Calculated properties

PBE0-D3(BJ)/SMD//B3LYP-D4 gives HBr-mediated Al–N bond scission in the AlN model cluster Al(OH)2(H2O)-NHAl(OH)2(H2O) in water (direct reaction with 1 M pre-associated etchant without forming an adduct, 3 extra explicit solvent waters) (remark: this method missed its lab check; the metal has fewer neighbors than in many solids, so may react far more easily than its film; the metal may hold too few waters; ωB97M-V's barriers on metals are below measured ones; forms with a further bridge, which can be much lower, were left out) a Gibbs energy barrier at 25 °C (largest rise from the reactants or any minimum reached first) of 64.5 kJ/mol and a log10 of the Eyring rate per bond in s⁻¹ (25 °C, 1 mol/L of preassociated etchant) of 1.5.
r²SCAN predicts that F_O in amorphous In-Ga-Zn-O (In:Ga:Zn = 3:1:2) (averaged over sites, Fermi level at EC, chemical potentials from ½F2 and ½O2) (remark: a learned potential made the glass; not checked against measurements; some sites trap no further electrons) has a formation energy (charge +1) of -1.20 eV.
HSE06 on r2SCAN+rVV10 geometries gives layered hexagonal (held flat) AlN with O on 12.5% of the anion sites and compensating vacancies on 4.17% of the cation sites (stress-free, Al46N42O6 cell) (remark: not checked against measurements) an energy relative to the wurtzite phase of 181.3 meV per formula unit.
r2SCAN-D4//ωB97X-D3(BJ) gives the gas-phase dissociative electron attachment e⁻ + NbO(NH2)2 → Nb(NH2)2⁻ + O (remark: not checked against measurements) a thermochemical threshold energy at 0 K of 7.68 eV.
RPBE gives molybdenum at a substitutional site in Ag a local moment on the solute of 2.8 μB and a change in the total moment from the defect of 3.4 μB.
r2SCAN with semicore states predicts that an O atom (bonded to 2 Ga at 1.79 to 1.81 Å) in amorphous In-Ga-Zn oxide (In:Ga:Zn = 1:2:1) (defect-free, quenched sample 4) (remark: such values missed their lab check; a learned potential made the glass) has a quadrupole coupling C_Q of ¹⁷O of -6.08 MHz.
r2SCAN+rVV10 on rescaled rev-vdW-DF2 geometries predicts that Cl in place of one Co atom 4.3 Å below the Co/Si-terminated CoSi(100) surface (remark: the same calculation in rev-vdW-DF2 missed its lab check on pure metals; the slab may have a lower magnetic state; the clean slab may be magnetic; metastable, as a structure with a displaced host atom lies lower) has a substitution energy (Cl taken from gaseous HCl minus ½ H2, Co returned to ferromagnetic solid Co) of 7.04 eV.
ωB97X-D3(BJ) predicts that gaseous BCl(OEt)⁺ (singlet, cation of: chloro(ethoxo)boron) has a B-Cl distance of 1.639 Å, a B-O distance of 1.222 Å and a Cl-B-O angle of 179 degrees.
r2SCAN+rVV10 predicts that an orthorhombic (Pca2_1) Hf0.5Zr0.5O2(001) ferroelectric capacitor with Mo(110) electrodes at zero bias (8 cation layers, ordered cation arrangement, mismatch taken up by straining the bcc Mo, abrupt interfaces, no domain walls, P = 0 taken at cubic fluorite) (remark: this method missed its lab check; includes any change in the interface's bonding) has a change in the electron barrier on polarization switching (pointing away from the electrode minus toward it) of 0.22 eV, a change in the electron barrier on polarization switching (pointing away from the electrode minus toward it, scaled to a thick film) of 0.23 eV and an effective screening length of 0.018 Å.
HSE06 (partly with r2SCAN force constants) + T-matrix gives silicon at an interstitial site in diamond (C) (charge state 0, 2 unpaired spins) (remark: not checked against measurements; leaves out scattering by the defect's spin or reorientation; from a small supercell, whose images affect the defect strongly) a resonant phonon-scattering frequency of 8.2 THz.
r2SCAN-D4//ωB97X-D3(BJ) predicts that the gas-phase dissociative ionization e⁻ + Al(NH2)3 → Al(NH2)2⁺ + NH2 + 2 e⁻ (remark: not checked against measurements) has a thermochemical threshold energy at 0 K of 11.09 eV.
scalar-relativistic PBE0 predicts that a two-atom system of uncharged F and Sr in free space (lowest electronic state found, relative to the separated-atom limit) (remark: not checked against measurements) has an interaction energy (0.15 Å apart) of 11263.4 eV, an interaction energy (0.2 Å apart) of 6605.4 eV, an interaction energy (0.25 Å apart) of 4191.0 eV, an interaction energy (0.3 Å apart) of 2754.6 eV, an interaction energy (0.35 Å apart) of 1875.5 eV and an interaction energy (0.4 Å apart) of 1321.3 eV.
r²SCAN gives an O atom (bonded to 2 In, 1 Ga and 1 Zn; to 1 In, 1 Ga and 2 Zn without the defect; 3.31 Å from the defect) at interstitial H (charge -1; as a hydroxyl; nearest metals Zn at 2.5 Å, In at 2.6 Å, In at 2.6 Å, Zn at 2.9 Å and Ga at 3.0 Å) in non-crystalline In–Ga–Zn oxide with [In]:[Ga]:[Zn] = 2:2:1 (remark: such values missed their lab check; a learned potential made the glass; metals trap two of the electrons, and in HSE06 such forms are almost never as stable as charge +1; includes a lasting rearrangement of the glass) a quadrupole coupling C_Q of ¹⁷O of -3.07 MHz and a field-gradient asymmetry η of 0.89.
r²SCAN predicts that an O atom (bonded to 4 In; 2.58 Å from the defect) at an O vacancy (charge +2; the missing O was bonded to 3 In; nearest metals In at 2.2 Å, In at 2.4 Å, In at 2.6 Å, In at 3.2 Å and Zn at 3.3 Å) in amorphous In-Zn mixed oxide with a molar In-to-Zn ratio of 2:1 (remark: not checked against measurements; a learned potential made the glass; without the cell's charged background, about 0.2 eV higher per unit of positive charge; with the core hole its sign may differ) has an initial-state O 1s binding-energy shift (relative to its element's mean in the defect-free film) of 0.12 eV and an initial-state O 1s binding-energy shift (relative to the same atom without the defect) of 0.40 eV.
PBEsol on r2SCAN+rVV10 geometries gives a free-standing (110) film of 6 cation layers cut from tetragonal (P42/nmc) HfO2 (indexed on a 3.6 × 3.6 × 5.2 Å cell, with 2 HCl taken up on each face per 26 Å² cell) (remark: not checked against measurements; it may have no barrier to the lower form; sensitive to the arrangement of H; only metastable) a magnitude of the difference between its faces' vacuum levels of 0.01 eV.
ωB97M-V//ωB97X-D3(BJ) gives the gas-phase dissociative ionization e⁻ + Mo(CO)3(CNMe) → Mo(CO)3⁺ + CNMe + 2 e⁻ (CNMe: methyl isocyanide) (remark: not checked against measurements; far from the other functionals) a thermochemical threshold energy at 0 K of 9.37 eV.
r2SCAN-D4//PBE0-D3(BJ) gives the gas-phase reaction HfI4 + H2S → HfI3(SH) + HI (remark: not checked against measurements; the barrier from the reactants' complex may be much higher) an activation enthalpy at 298 K (one step, from separated reactants) of 54.1 kJ/mol.
HSE06 on r2SCAN+rVV10 geometries predicts that ZnO in the wurtzite structure ((0001) film, εxx = εyy = +1%, lowest unconstrained switching pathway found, 48 f.u. switched) has a calculated band gap (at the transition state) of 2.59 eV.
HSE06-D3(BJ)//r2SCAN+rVV10 with a ωB97M-V cluster correction predicts that the etch step (*Ge)2(*SiCl)GeCl + H(g) → (*Ge)(*SiCl)GeHCl + *Ge• (H• breaking the Ge-Ge back bond) on (100)-oriented Si0.5Ge0.5 with a 2×1 surface whose dimer atoms each carry one Cl (at a site with one Ge that starts bonded to Cl at 2.16, Ge at 2.44, Ge at 2.45 and Si at 2.47 Å, whose 2.45 Å bond breaks, 1.22 nm² cell) (remark: not checked against measurements; one random arrangement of the alloy) has a reaction energy (from the separated reactants to the product) of -0.99 eV.
rev-vdW-DF2 gives the reaction Ti(NH)I4* → Ti(NH)I3* + I* on N/Ti-terminated TiN(100) (remark: the barrier may be too low, as DFT didn't follow the whole path) a Ti-I distance in the transition state (breaking bond) of 4.44 Å, a magnitude of the transition state's imaginary frequency (rigid slab) of 9 cm-1, a net Bader charge on the adsorbate in the transition state of -1.21 e and a zero-point correction to the forward barrier of 0.00 eV.
LAK on r2SCAN geometries predicts that an O atom (bonded to 4 In at 2.09 to 2.23 Å) in amorphous In2O3 (defect-free, quenched sample 3) (remark: such values missed their lab check; a learned potential made the glass) has a quadrupole coupling C_Q of ¹⁷O of -1.59 MHz.
HSE gives L10 CuAu (space group P4/mmm) (r2SCAN structure) (remark: the lattice has imaginary phonons at 295 K in one or more functionals) a ballistic conductance per area (across the (001) plane) of 0.851 ×10¹⁵ S/m², a ballistic conductance per area (across the (100) plane) of 0.969 ×10¹⁵ S/m², a ballistic conductance per area (across the (110) plane) of 0.916 ×10¹⁵ S/m², a ballistic conductance per area (across the (101) plane) of 0.902 ×10¹⁵ S/m² and a ballistic conductance per area (across the (111) plane) of 0.941 ×10¹⁵ S/m².
harmonic transition-state theory on optB88-vdW//rev-vdW-DF2 predicts that the elementary step CH3OH* → CH3O* + H* on Mo(110) precovered with 2.3 cyclopentadienyl groups per nm² (surface cell area 1.75 nm²) (remark: the same calculation in rev-vdW-DF2 missed its lab check on clean surfaces' barriers; the barrier may be too high, as the path starts above the reactants' lowest state) has a log10 of the forward rate constant in s⁻¹ (200 °C) of 9.8, a log10 of the forward rate constant in s⁻¹ (300 °C) of 10.4, a log10 of the forward rate constant in s⁻¹ (400 °C) of 10.8 and a log10 of the backward rate constant in s⁻¹ (300 °C, per site at unit coverages) of -3.7.
r²SCAN gives an O atom (bonded to 3 Ga; 3.08 Å from the defect) at an O vacancy holding one H (charge +1; as H on metal; the missing O was bonded to 3 Ga; nearest metals Ga at 1.8 Å, Ga at 2.2 Å, Ga at 2.4 Å, Ga at 3.3 Å and Ga at 3.5 Å) in amorphous Ga-Zn mixed oxide with a molar Ga-to-Zn ratio of 5:1 (remark: not checked against measurements; a learned potential made the glass; without the cell's charged background, about 0.2 eV higher per unit of positive charge; with the core hole its sign may differ) an initial-state O 1s binding-energy shift (relative to its element's mean in the defect-free film) of 0.58 eV and an initial-state O 1s binding-energy shift (relative to the same atom without the defect) of 0.00 eV.